Simulation summary

Task: estimate the LC-ωPBE-D3(BJ)/SMD//B3LYP-D4 result for the aqueous oxidation of the Si-C bond of Si(OH)3-CH2SiH3 (a cluster model of SiC or SiCO) by H2O2 with F⁻ (+3 explicit H2O, [preassociated etchant] = 1 M, stepwise oxidation) (remark: this method missed its lab check).
Answer: Gibbs energy of the reactant complex relative to the separated reactants (25 °C) 4.3 kJ/mol, Gibbs energy of the intermediate relative to the separated reactants (adduct, 25 °C) 68.8 kJ/mol, Gibbs energy of the second transition state relative to the separated reactants (C-O forms, Si-C breaks, O-O breaks and H transfer, 25 °C) 181.8 kJ/mol and Gibbs energy of the product complex relative to the separated reactants (25 °C) -300.5 kJ/mol

Q: What does DLPNO-CCSD(T)/CBS//B3LYP-D4 plus ωB97M-V/SMD solvation give for Si–Si bond scission by OH⁻ in water for the silicon model cluster Si(SiH3)F2–SiH3 (microsolvated by 3 extra waters, 1 mol/L etchant, associative route) (remark: this method missed its lab check)?
A: The Gibbs energy of the reactant complex relative to the separated reactants (25 °C) is 38.1 kJ/mol, the Gibbs energy of the first transition state relative to the separated reactants (Si-O forms and 2 H transfers, 25 °C) is 40.5 kJ/mol, the Gibbs energy of the first intermediate relative to the separated reactants (adduct, 25 °C) is -47.8 kJ/mol, the Gibbs energy of the second transition state relative to the separated reactants (Si-Si breaks, 25 °C) is -3.3 kJ/mol, the Gibbs energy of the second intermediate relative to the separated reactants (with the bond broken and a new group on the center, 25 °C) is -15.9 kJ/mol and the Gibbs energy of the third transition state relative to the separated reactants (2 H transfers, 25 °C) is -4.8 kJ/mol.

Task: estimate the ωB97M-V/SMD//B3LYP-D4 result for the aqueous cleavage of the Si-O bond of Si(NHSiH3)2(OH)-OSiH3 (a cluster model of silicon oxynitride) by acid hydrolysis with H3O⁺ (3 further explicit waters, etchant at 1 mol/L, associative path) (remark: this method missed its lab check).
Answer: Gibbs energy of the reactant complex relative to the separated reactants (25 °C) 26.2 kJ/mol, Gibbs energy of the first transition state relative to the separated reactants (Si-O forms, 25 °C) 50.8 kJ/mol, Gibbs energy of the first intermediate relative to the separated reactants (adduct, 25 °C) 28.2 kJ/mol, Gibbs energy of the second transition state relative to the separated reactants (3 H transfers, 25 °C) 60.5 kJ/mol, Gibbs energy of the second intermediate relative to the separated reactants (adduct, 25 °C) 1.1 kJ/mol and Gibbs energy of the third transition state relative to the separated reactants (Si-O forms, 25 °C) 42.8 kJ/mol

Q: What does ωB97M-V/C-PCM//B3LYP-D4 give for the aqueous cleavage of the Sn-N bond of Sn(OH)3-NHSn(OH)3 (a cluster model of the oxidised surface of a nitride of Sn) by acid hydrolysis with H3O⁺ (3 further explicit waters, etchant at 1 mol/L, hydrolysis) (remark: this method missed its lab check; includes the metal's uptake of water; the metal may hold too few waters; forms with a further bridge, which can be much lower, were left out)?
A: The Gibbs energy of the reactant complex relative to the separated reactants (25 °C) is -99.1 kJ/mol and the Gibbs energy of the product complex relative to the separated reactants (25 °C) is -96.0 kJ/mol.

Task: estimate the PBE0-D3(BJ)/SMD//B3LYP-D4 result for the breaking of the Si-N bond in a cluster model of SiCN, Si(OH)3-N(CH3)2, by HF with H3O⁺ participation in the aqueous phase (extra explicit H2O: 3, etchant: 1 mol/L, preassociated, mechanism: associative) (remark: this method missed its lab check).
Answer: Gibbs energy of the reactant complex relative to the separated reactants (25 °C) -42.4 kJ/mol, Gibbs energy of the first transition state relative to the separated reactants (Si-F forms and H transfer, 25 °C) -13.1 kJ/mol, Gibbs energy of the intermediate relative to the separated reactants (adduct, 25 °C) -65.5 kJ/mol, Gibbs energy of the second transition state relative to the separated reactants (Si-N breaks and H transfer, 25 °C) -32.9 kJ/mol and Gibbs energy of the product complex relative to the separated reactants (25 °C) -127.5 kJ/mol

Task: estimate the ωB97M-V/SMD//B3LYP-D4 result for the aqueous cleavage of the Si-O bond of Si(CH3)3-OSi(OH)3 (a cluster model of a silylated oxide or low-k film) by water (model with 3 extra explicit waters, reacting directly in pure water without forming an adduct) (remark: this method missed its lab check).
Answer: Gibbs energy of the reactant complex relative to the separated reactants (25 °C) 8.6 kJ/mol, Gibbs energy of the transition state relative to the separated reactants (Si-O forms, Si-O breaks and 3 H transfers, 25 °C) 144.5 kJ/mol and Gibbs energy of the product complex relative to the separated reactants (25 °C) 24.8 kJ/mol

Q: What does LC-ωPBE-D3(BJ)/SMD//B3LYP-D4 give for the aqueous cleavage of the Al-O bond of [Al(OH)3-OSi(OH)3]⁻ (a cluster model of a silicate of Al) by H2O2 (keeping its O-O bond) (with 3 extra explicit water molecules and 1 M etchant, route where the new group first attaches to the metal) (remark: this method missed its lab check; includes the metal's uptake of water; the metal may hold too few waters; forms with a further bridge, which can be much lower, were left out)?
A: The Gibbs energy of the reactant complex relative to the separated reactants (25 °C) is -0.4 kJ/mol, the Gibbs energy of the first transition state relative to the separated reactants (Al-O forms and 3 H transfers, 25 °C) is 71.8 kJ/mol, the Gibbs energy of the first intermediate relative to the separated reactants (with the bond whole and a new group other than water on the metal, 25 °C) is 13.3 kJ/mol, the Gibbs energy of the second transition state relative to the separated reactants (2 H transfers, 25 °C) is 70.9 kJ/mol, the Gibbs energy of the second intermediate relative to the separated reactants (with the bond whole and a new group other than water on the metal, 25 °C) is 56.8 kJ/mol and the Gibbs energy of the product complex relative to the separated reactants (25 °C) is 31.6 kJ/mol.

Task: estimate the r2SCAN-D4/SMD//B3LYP-D4 result for the aqueous cleavage of the Si-N bond of SiF3-NHSiH3 (a cluster model of silicon nitride) by OH⁻ (3 further explicit waters, etchant at 1 mol/L, associative path) (remark: this method missed its lab check).
Answer: Gibbs energy of the reactant complex relative to the separated reactants (25 °C) 4.1 kJ/mol, Gibbs energy of the first transition state relative to the separated reactants (Si-O forms and H transfer, 25 °C) 29.0 kJ/mol, Gibbs energy of the first intermediate relative to the separated reactants (adduct, 25 °C) -72.9 kJ/mol, Gibbs energy of the second transition state relative to the separated reactants (H transfer, 25 °C) -23.4 kJ/mol, Gibbs energy of the second intermediate relative to the separated reactants (adduct, 25 °C) -26.9 kJ/mol and Gibbs energy of the third intermediate relative to the separated reactants (adduct, 25 °C) -43.5 kJ/mol

Task: estimate the r2SCAN-D4/SMD//B3LYP-D4 result for the Si–O bond-breaking reaction between H2O and the organosilicate low-k model compound Si(CH3)3-OSiH3 in the aqueous phase (model with 3 extra explicit waters, reacting directly in pure water without forming an adduct) (remark: this method missed its lab check).
Answer: Gibbs energy of the reactant complex relative to the separated reactants (25 °C) 20.2 kJ/mol, Gibbs energy of the transition state relative to the separated reactants (Si-O forms, Si-O breaks and 4 H transfers, 25 °C) 139.8 kJ/mol and Gibbs energy of the product complex relative to the separated reactants (25 °C) 27.2 kJ/mol

Q: What does PBE0-D3(BJ)/SMD//B3LYP-D4 give for the aqueous cleavage of the Si-N bond of Si(CH3)(NH2)2-NHSiH3 (a cluster model of SiCN) by acid hydrolysis with H3O⁺ (3 further explicit waters, etchant at 1 mol/L, associative path) (remark: this method missed its lab check)?
A: The Gibbs energy of the reactant complex relative to the separated reactants (25 °C) is -27.8 kJ/mol, the Gibbs energy of the first transition state relative to the separated reactants (Si-O forms, 25 °C) is -4.7 kJ/mol, the Gibbs energy of the first intermediate relative to the separated reactants (adduct, 25 °C) is -19.1 kJ/mol, the Gibbs energy of the second intermediate relative to the separated reactants (adduct, 25 °C) is -11.0 kJ/mol, the Gibbs energy of the third transition state relative to the separated reactants (H transfer, 25 °C) is -3.8 kJ/mol and the Gibbs energy of the third intermediate relative to the separated reactants (adduct, 25 °C) is -48.4 kJ/mol.

Q: What does LC-ωPBE-D3(BJ)/SMD//B3LYP-D4 give for the aqueous Ga(OH)2(H2O)-PH2 + HF reaction (Ga–P cleavage, GaP cluster model) (1 further explicit water, etchant at 1 mol/L, a path on which the metal first binds the new group) (remark: this method missed its lab check; includes the metal's uptake of water; the metal may hold too few waters)?
A: The Gibbs energy of the reactant complex relative to the separated reactants (25 °C) is -8.3 kJ/mol, the Gibbs energy of the first transition state relative to the separated reactants (Ga-F forms and 2 H transfers, 25 °C) is 28.8 kJ/mol, the Gibbs energy of the first intermediate relative to the separated reactants (with the bond whole and a new group other than water on the metal, 25 °C) is -24.6 kJ/mol, the Gibbs energy of the second transition state relative to the separated reactants (3 H transfers, 25 °C) is 30.4 kJ/mol, the Gibbs energy of the second intermediate relative to the separated reactants (with the bond whole and a new group other than water on the metal, 25 °C) is -11.7 kJ/mol and the Gibbs energy of the product complex relative to the separated reactants (25 °C) is -19.9 kJ/mol.

Q: What does PBE0-D3(BJ)/SMD//B3LYP-D4 give for the aqueous cleavage of the Si-O bond of Si(CH3)2(CH2OC(O)(C(CH3)(=CH2)))-OCH2CH3 by acid hydrolysis with H3O⁺ (microsolvated by 3 extra waters, 1 mol/L etchant, associative route) (remark: this method missed its lab check)?
A: The Gibbs energy of the reactant complex relative to the separated reactants (25 °C) is 12.7 kJ/mol, the Gibbs energy of the first transition state relative to the separated reactants (Si-O forms and H transfer, 25 °C) is 69.3 kJ/mol, the Gibbs energy of the intermediate relative to the separated reactants (adduct, 25 °C) is 58.4 kJ/mol, the Gibbs energy of the second transition state relative to the separated reactants (Si-O breaks and H transfer, 25 °C) is 67.3 kJ/mol and the Gibbs energy of the product complex relative to the separated reactants (25 °C) is 10.3 kJ/mol.

Task: estimate the LC-ωPBE-D3(BJ)/SMD//B3LYP-D4 result for the oxidative reaction of H2O2 with the Ge–H bond of Ge(GeH3)2(SiH3)–H (a molecular model of SiGe) in aqueous medium (single-step oxidation in 1 M etchant, 3 extra water molecules treated explicitly) (remark: this method missed its lab check).
Answer: Gibbs energy of the reactant complex relative to the separated reactants (25 °C) 24.8 kJ/mol, Gibbs energy of the transition state relative to the separated reactants (Ge-O forms, H-O forms, Ge-H breaks, O-O breaks and 4 H transfers, 25 °C) 178.1 kJ/mol and Gibbs energy of the product complex relative to the separated reactants (25 °C) -330.8 kJ/mol

Q: What does ωB97M-V/C-PCM//B3LYP-D4 give for the aqueous cleavage of the Si-N bond of Si(NH2)2F-NH2 (a cluster model of silicon nitride) by OH⁻ (3 further explicit waters, etchant at 1 mol/L, associative path) (remark: this method missed its lab check)?
A: The Gibbs energy of the reactant complex relative to the separated reactants (25 °C) is 34.2 kJ/mol, the Gibbs energy of the first transition state relative to the separated reactants (Si-O forms and H transfer, 25 °C) is 69.7 kJ/mol, the Gibbs energy of the first intermediate relative to the separated reactants (adduct, 25 °C) is 0.8 kJ/mol, the Gibbs energy of the second transition state relative to the separated reactants (H transfer, 25 °C) is 18.2 kJ/mol, the Gibbs energy of the second intermediate relative to the separated reactants (adduct, 25 °C) is 0.0 kJ/mol and the Gibbs energy of the third intermediate relative to the separated reactants (adduct, 25 °C) is -0.7 kJ/mol.

Task: estimate the LC-ωPBE-D3(BJ)/SMD//B3LYP-D4 result for the aqueous GeH2(OH)-SGeH3 + HBr reaction (Ge–S cleavage, GeS2 cluster model) (3 additional explicit water molecules, 1 M preassociated etchant, direct pathway without adduct formation) (remark: this method missed its lab check).
Answer: Gibbs energy of the reactant complex relative to the separated reactants (25 °C) 10.1 kJ/mol, Gibbs energy of the transition state relative to the separated reactants (Ge-Br forms, Ge-S breaks and H transfer, 25 °C) 72.4 kJ/mol and Gibbs energy of the product complex relative to the separated reactants (25 °C) 34.4 kJ/mol

Q: What does ωB97M-V/C-PCM//B3LYP-D4 give for aqueous Si-O bond scission in Si(OSiH3)2(CH3)-OSiH3 (low-k OSG cluster model) by 2 HF (3 additional explicit water molecules, 1 M preassociated etchant, direct pathway without adduct formation) (remark: this method missed its lab check)?
A: The Gibbs energy of the reactant complex relative to the separated reactants (25 °C) is 38.2 kJ/mol, the Gibbs energy of the transition state relative to the separated reactants (Si-F forms, Si-O breaks and 5 H transfers, 25 °C) is 89.7 kJ/mol and the Gibbs energy of the product complex relative to the separated reactants (25 °C) is 35.2 kJ/mol.

Task: estimate the ωB97M-V/SMD//B3LYP-D4 result for the Si-Si bond oxidation step in aqueous H2O2 for SiHF-Si on a (100)-like edge of a ten-atom cage cluster cut from bulk Si and terminated with H (stepwise oxidation mechanism, 3 additional explicit waters, etchant concentration 1 mol/L) (remark: this method missed its lab check).
Answer: Gibbs energy of the reactant complex relative to the separated reactants (25 °C) 24.0 kJ/mol, Gibbs energy of the intermediate relative to the separated reactants (adduct, 25 °C) 41.9 kJ/mol, Gibbs energy of the second transition state relative to the separated reactants (Si-O forms, Si-Si breaks, O-O breaks and 2 H transfers, 25 °C) 87.9 kJ/mol and Gibbs energy of the product complex relative to the separated reactants (25 °C) -474.8 kJ/mol

Task: estimate the LC-ωPBE-D3(BJ)/SMD//B3LYP-D4 result for aqueous-phase Si–H scission of SiF3-H by HF (microsolvated by 3 extra waters, 1 mol/L etchant, associative route) (remark: this method missed its lab check).
Answer: Gibbs energy of the reactant complex relative to the separated reactants (25 °C) 32.6 kJ/mol, Gibbs energy of the first intermediate relative to the separated reactants (adduct, 25 °C) 1.3 kJ/mol, Gibbs energy of the second transition state relative to the separated reactants (Si-O forms, 25 °C) 28.0 kJ/mol, Gibbs energy of the second intermediate relative to the separated reactants (adduct, 25 °C) 22.0 kJ/mol, Gibbs energy of the third transition state relative to the separated reactants (Si-H breaks and H transfer, 25 °C) 47.8 kJ/mol and Gibbs energy of the product complex relative to the separated reactants (25 °C) -79.9 kJ/mol

Q: What does PBE0-D3(BJ)/SMD//B3LYP-D4 give for the solution-phase Si-Si bond oxidation of Si(OH)3-SiH3 (Si cluster model, oxidizer: H2O2, solvent: water) (stepwise oxidation mechanism, 2 additional explicit waters, etchant concentration 1 mol/L) (remark: this method missed its lab check)?
A: The Gibbs energy of the reactant complex relative to the separated reactants (25 °C) is 13.1 kJ/mol, the Gibbs energy of the first intermediate relative to the separated reactants (adduct, 25 °C) is 75.4 kJ/mol, the Gibbs energy of the second intermediate relative to the separated reactants (adduct, 25 °C) is 56.6 kJ/mol, the Gibbs energy of the third transition state relative to the separated reactants (Si-O forms, Si-Si breaks, O-O breaks and H transfer, 25 °C) is 78.2 kJ/mol and the Gibbs energy of the product complex relative to the separated reactants (25 °C) is -516.7 kJ/mol.

Task: estimate the ωB97M-V/SMD//B3LYP-D4 result for the aqueous cleavage of the Al-O bond of Al(OH)2(H2O)-OSi(OH)3 (a cluster model of a silicate of Al) by two HF (3 more waters included explicitly, 1 mol dm⁻³ etchant with its components already associated, metal first takes up the new ligand) (remark: this method missed its lab check; includes the metal's uptake of water; the metal may hold too few waters; forms with a further bridge, which can be much lower, were left out).
Answer: Gibbs energy of the reactant complex relative to the separated reactants (25 °C) -23.6 kJ/mol, Gibbs energy of the first transition state relative to the separated reactants (Al-F forms and H transfer, 25 °C) 0.7 kJ/mol, Gibbs energy of the first intermediate relative to the separated reactants (with the bond whole and a new group other than water on the metal, 25 °C) -63.8 kJ/mol, Gibbs energy of the second transition state relative to the separated reactants (Al-F forms, 25 °C) -34.7 kJ/mol, Gibbs energy of the second intermediate relative to the separated reactants (with the bond whole and a new group other than water on the metal, 25 °C) -98.2 kJ/mol and Gibbs energy of the third transition state relative to the separated reactants (2 H transfers, 25 °C) -54.0 kJ/mol

Task: estimate the LC-ωPBE-D3(BJ)/SMD//B3LYP-D4 result for the aqueous cleavage of the Si-O bond of SiF3-OSi(OH)3 (a cluster model of SiO2) by water (helped by ethylenediamine) (3 further explicit waters, etchant at 1 mol/L, associative path) (remark: this method missed its lab check).
Answer: Gibbs energy of the reactant complex relative to the separated reactants (25 °C) -11.1 kJ/mol, Gibbs energy of the first transition state relative to the separated reactants (Si-O forms, 25 °C) 2.4 kJ/mol, Gibbs energy of the first intermediate relative to the separated reactants (adduct, 25 °C) -17.4 kJ/mol, Gibbs energy of the second transition state relative to the separated reactants (2 H transfers, 25 °C) -11.1 kJ/mol, Gibbs energy of the second intermediate relative to the separated reactants (adduct, 25 °C) -68.1 kJ/mol and Gibbs energy of the third transition state relative to the separated reactants (Si-O forms and H transfer, 25 °C) -28.3 kJ/mol

Task: estimate the DLPNO-CCSD(T)/CBS//B3LYP-D4 plus ωB97M-V/SMD solvation result for the aqueous cleavage of the Si-H bond of Si(SiH3)(NH2)(OH)-H (a cluster model of silicon with nitrogen) by HF2⁻ (microsolvated by 3 extra waters, 1 mol/L etchant, associative route) (remark: this method missed its lab check).
Answer: Gibbs energy of the reactant complex relative to the separated reactants (25 °C) 31.4 kJ/mol, Gibbs energy of the first transition state relative to the separated reactants (Si-F forms, 25 °C) 41.3 kJ/mol, Gibbs energy of the first intermediate relative to the separated reactants (adduct, 25 °C) -22.7 kJ/mol, Gibbs energy of the second transition state relative to the separated reactants (Si-O forms and H transfer, 25 °C) 57.6 kJ/mol, Gibbs energy of the second intermediate relative to the separated reactants (adduct, 25 °C) 17.6 kJ/mol and Gibbs energy of the third transition state relative to the separated reactants (Si-H breaks and H transfer, 25 °C) 50.7 kJ/mol

Q: What does ωB97M-V/C-PCM//B3LYP-D4 give for the breaking of the Ge-O bond in a cluster model of GeO2, GeCl2(OH)-OGeH3, by HF with H3O⁺ participation in the aqueous phase (extra explicit H2O: 3, etchant: 1 mol/L, preassociated, mechanism: associative) (remark: this method missed its lab check)?
A: The Gibbs energy of the reactant complex relative to the separated reactants (25 °C) is 40.4 kJ/mol, the Gibbs energy of the first transition state relative to the separated reactants (Ge-F forms and H transfer, 25 °C) is 61.6 kJ/mol, the Gibbs energy of the first intermediate relative to the separated reactants (adduct, 25 °C) is 43.0 kJ/mol, the Gibbs energy of the second intermediate relative to the separated reactants (adduct, 25 °C) is 18.4 kJ/mol and the Gibbs energy of the product complex relative to the separated reactants (25 °C) is 26.6 kJ/mol.

Task: estimate the PBE0-D3(BJ)/SMD//B3LYP-D4 result for Ge–Si bond oxidation in Ge(SiH3)(OH)2-SiH3 (SiGe model cluster) by aqueous HO2⁻ (stepwise oxidation mechanism, 2 additional explicit waters, etchant concentration 1 mol/L) (remark: this method missed its lab check).
Answer: Gibbs energy of the reactant complex relative to the separated reactants (25 °C) 14.7 kJ/mol, Gibbs energy of the first transition state relative to the separated reactants (Ge-O forms, 25 °C) 26.5 kJ/mol, Gibbs energy of the first intermediate relative to the separated reactants (adduct, 25 °C) 22.3 kJ/mol, Gibbs energy of the second transition state relative to the separated reactants (Si-O forms and Ge-O breaks, 25 °C) 37.4 kJ/mol, Gibbs energy of the second intermediate relative to the separated reactants (with the bond whole, 25 °C) 4.0 kJ/mol and Gibbs energy of the third transition state relative to the separated reactants (Ge-Si breaks, 25 °C) 25.5 kJ/mol

Q: What does LC-ωPBE-D3(BJ)/SMD//B3LYP-D4 give for the aqueous cleavage of the Si-N bond of SiF2-NH in the ring SiF2NH(SiH2NH)2 (a cluster model of silicon nitride) by HF with H3O⁺ (extra explicit H2O: 3, etchant: 1 mol/L, preassociated, mechanism: associative) (remark: this method missed its lab check)?
A: The Gibbs energy of the reactant complex relative to the separated reactants (25 °C) is 28.0 kJ/mol, the Gibbs energy of the first intermediate relative to the separated reactants (adduct, 25 °C) is 10.3 kJ/mol, the Gibbs energy of the second transition state relative to the separated reactants (2 H transfers, 25 °C) is 22.2 kJ/mol, the Gibbs energy of the second intermediate relative to the separated reactants (adduct, 25 °C) is -14.0 kJ/mol, the Gibbs energy of the third transition state relative to the separated reactants (Si-N breaks, 25 °C) is 0.1 kJ/mol and the Gibbs energy of the product complex relative to the separated reactants (25 °C) is -81.1 kJ/mol.

Q: What does ωB97M-V/SMD//B3LYP-D4 give for the reaction of the HF2⁻ anion with SiH2(OH)–Ge(SiH3)3 (model compound for SiGe) that cleaves the Si–Ge linkage in water (microsolvated by 3 extra waters, 1 mol/L etchant, associative route) (remark: this method missed its lab check)?
A: The Gibbs energy of the reactant complex relative to the separated reactants (25 °C) is 16.3 kJ/mol, the Gibbs energy of the first intermediate relative to the separated reactants (adduct, 25 °C) is 26.1 kJ/mol, the Gibbs energy of the second intermediate relative to the separated reactants (with the bond broken and a new group on the center, 25 °C) is -2.2 kJ/mol, the Gibbs energy of the third transition state relative to the separated reactants (H transfer, 25 °C) is 17.2 kJ/mol and the Gibbs energy of the product complex relative to the separated reactants (25 °C) is -82.9 kJ/mol.

Task: estimate the PBE0-D3(BJ)/SMD//B3LYP-D4 result for the aqueous cleavage of the Al-O bond of Al(OH)2(H2O)-OAl(OH)2(H2O) (a cluster model of Al2O3) by acid hydrolysis with H3O⁺ (3 further explicit waters, etchant at 1 mol/L, hydrolysis) (remark: this method missed its lab check; includes the metal's uptake of water; the metal may hold too few waters; forms with a further bridge, which can be much lower, were left out).
Answer: Gibbs energy of the reactant complex relative to the separated reactants (25 °C) -39.3 kJ/mol, Gibbs energy of the transition state relative to the separated reactants (Al-O breaks, 25 °C) 10.6 kJ/mol and Gibbs energy of the product complex relative to the separated reactants (25 °C) -10.3 kJ/mol

Task: estimate the ωB97M-V/C-PCM//B3LYP-D4 result for the cleavage of the Si–Br bond in the SiH2(SiH3)–Br cluster model of halogen-etched silicon by HF2⁻ in aqueous solution (microsolvated by 3 extra waters, 1 mol/L etchant, associative route) (remark: this method missed its lab check).
Answer: Gibbs energy of the reactant complex relative to the separated reactants (25 °C) 35.8 kJ/mol, Gibbs energy of the intermediate relative to the separated reactants (adduct, 25 °C) -31.9 kJ/mol, Gibbs energy of the second transition state relative to the separated reactants (Si-O forms and Si-Br breaks, 25 °C) -18.9 kJ/mol and Gibbs energy of the product complex relative to the separated reactants (25 °C) -51.5 kJ/mol

Task: estimate the ωB97M-V/C-PCM//B3LYP-D4 result for the reaction of the OH⁻ anion with SiF3–OSi(OH)3 (model compound for SiO2) that cleaves the Si–O linkage in water (microsolvated by 3 extra waters, 1 mol/L etchant, associative route) (remark: this method missed its lab check).
Answer: Gibbs energy of the reactant complex relative to the separated reactants (25 °C) -25.5 kJ/mol, Gibbs energy of the first intermediate relative to the separated reactants (adduct, 25 °C) -94.0 kJ/mol, Gibbs energy of the second transition state relative to the separated reactants (Si-O forms, 25 °C) -59.6 kJ/mol, Gibbs energy of the second intermediate relative to the separated reactants (adduct, 25 °C) -65.0 kJ/mol, Gibbs energy of the third transition state relative to the separated reactants (Si-O breaks and 3 H transfers, 25 °C) -17.0 kJ/mol and Gibbs energy of the product complex relative to the separated reactants (25 °C) -85.0 kJ/mol

Q: What does r2SCAN-D4/SMD//B3LYP-D4 give for the aqueous cleavage of the Si-C bond of Si(OH)3-C2H5 (a cluster model of a low-k film, as made or after a plasma) by HF (microsolvated by 3 extra waters, 1 mol/L etchant, associative route) (remark: this method missed its lab check)?
A: The Gibbs energy of the reactant complex relative to the separated reactants (25 °C) is 16.3 kJ/mol, the Gibbs energy of the first transition state relative to the separated reactants (Si-F forms and H transfer, 25 °C) is 68.3 kJ/mol, the Gibbs energy of the intermediate relative to the separated reactants (adduct, 25 °C) is 58.1 kJ/mol, the Gibbs energy of the second transition state relative to the separated reactants (Si-C breaks and H transfer, 25 °C) is 146.9 kJ/mol and the Gibbs energy of the product complex relative to the separated reactants (25 °C) is -103.3 kJ/mol.

Task: estimate the ωB97M-V/SMD//B3LYP-D4 result for the splitting of the Si–O linkage of Si(NH2)3-OSiH3 (a molecular model of silicon oxynitride) by a molecule of HF in aqueous media (microsolvated by 3 extra waters, 1 mol/L etchant, associative route) (remark: this method missed its lab check).
Answer: Gibbs energy of the reactant complex relative to the separated reactants (25 °C) 6.4 kJ/mol, Gibbs energy of the first transition state relative to the separated reactants (Si-O forms and H transfer, 25 °C) 30.6 kJ/mol, Gibbs energy of the first intermediate relative to the separated reactants (adduct, 25 °C) -7.5 kJ/mol, Gibbs energy of the second transition state relative to the separated reactants (2 H transfers, 25 °C) -4.6 kJ/mol, Gibbs energy of the second intermediate relative to the separated reactants (adduct, 25 °C) -59.1 kJ/mol and Gibbs energy of the third transition state relative to the separated reactants (Si-F forms, 25 °C) -15.0 kJ/mol

Task: estimate the LC-ωPBE-D3(BJ)/SMD//B3LYP-D4 result for the aqueous Si(SiH3)2(OH)-GeH3 + HF reaction (Si–Ge cleavage, SiGe cluster model) (microsolvated by 3 extra waters, 1 mol/L etchant, associative route) (remark: this method missed its lab check).
Answer: Gibbs energy of the reactant complex relative to the separated reactants (25 °C) 19.3 kJ/mol, Gibbs energy of the first transition state relative to the separated reactants (Si-F forms and 2 H transfers, 25 °C) 62.1 kJ/mol, Gibbs energy of the first intermediate relative to the separated reactants (adduct, 25 °C) 61.8 kJ/mol, Gibbs energy of the second transition state relative to the separated reactants (Si-Ge breaks, 25 °C) 93.3 kJ/mol, Gibbs energy of the second intermediate relative to the separated reactants (with the bond broken and a new group on the center, 25 °C) 83.0 kJ/mol and Gibbs energy of the product complex relative to the separated reactants (25 °C) -58.7 kJ/mol